Simulation summary

Sc2GaF9 [P-3m1], conduction-band electrons; HSE06+SOC (remark: The electrons are so heavy that they may hop rather than move in bands, which the calculation assumes); thermopower at 600 K for a doping level of 1e+18 cm⁻³ -894 uV/K; thermopower at 600 K for a doping level of 1e+19 cm⁻³ -695 uV/K; thermopower at 600 K for a doping level of 1e+20 cm⁻³ -497 uV/K; thermopower at 600 K for a doping level of 1e+21 cm⁻³ -298 uV/K